Calculated properties

Task: estimate the r2SCAN result for the (11-20) facet of HgMnTe2 in R-3m (7.6 Å thick film).
Answer: net magnetization 0.89 μB/atom

Q: What does r2SCAN give for Pu2O2S in P-3m1?
A: The net magnetization is 2.00 μB/atom.

Task: estimate the PBEsol result for CsKUBr6 in F-43m.
Answer: net magnetization 0.22 μB/atom

Task: estimate the HISS result for the (11-20) surface of CsMnBiCl6 in P312 (6.8 Å film).
Answer: net magnetization 0.56 μB/atom

Q: What does PBEsol give for a slab cut parallel to the (100) plane of Hg5Mn2 (about 10 Å thick, with cadmium in place of the outermost mercury)?
A: The net magnetization is 1.11 μB/atom.

Task: estimate the HSE06 result for the (0 0 1) facet of Mn3P in Cmcm (8.6 Å thick film) (remark: not the ground state).
Answer: net magnetization 2.99 μB/atom

Q: What does HSE06 give for the (1 0 0) facet of VHfO4 in Pmmm (7.7 Å thick film)?
A: The net magnetization is 0.17 μB/atom.

Task: estimate the r2SCAN-L result for PdNi3FeZr in R3m.
Answer: net magnetization 0.62 μB/atom